magnesium germanium phosphide (110)/cadmium telluride (100) stack | r2SCAN+rVV10 | ideal work of separation (W_sep): 0.46 J/m^2 | d_min (film–substrate): 2.52 Å | interface dipole: 0.15 eV
Ti₄O₅(101)/Pt₃Ge₂(100) stack | r2SCAN+rVV10 | ideal work of separation (W_sep): 3.71 J/m^2 | d_min (film–substrate): 2.59 Å | ΔΦ (Ti₄O₅ relative to Pt₃Ge₂): -1.75 eV
largely disordered HfTl on amorphous HfO2 with 2 O/nm² between them | r2SCAN with HSE06 band edges (remark: a learned potential made the glass; doubtful) | ΦBp: 4.321 eV
lanthanum oxybromide (001)/bcc tungsten(100) stack | r2SCAN+rVV10 (remark: an idealized interface; this method failed its lab check) | inverse interfacial capacitance density including ionic relaxation: -1.3 m²/F | relaxed-ion interfacial contribution to the equivalent oxide thickness: -0.4 Å
Pt₃Sn(111) deposited on S-terminated Ti₂SC(0001) | r2SCAN+rVV10 | interfacial separation: 2.35 Å
Fm-3m Co(110) on F-43m ScNiSb(110) | r2SCAN+rVV10 | d_min (film–substrate): 2.51 Å | interface dipole: 0.69 eV
indium/aluminum arsenide (001) interface | r2SCAN with HSE06 band edges (remark: this method failed a lab check: a barrier's change between two contacts on one III–V crystal; this method failed a lab check: a barrier's change between two nitrides or other such compounds on Si or Ge) | ΦBn: 1.12 eV | ΦBp: 0.87 eV
cadmium silicon arsenide (110)/CaCd₂P₂(10-11) stack | r2SCAN+rVV10 | ideal work of separation (W_sep): 0.52 J/m^2 | d_min (film–substrate): 2.30 Å | interface dipole: 0.86 eV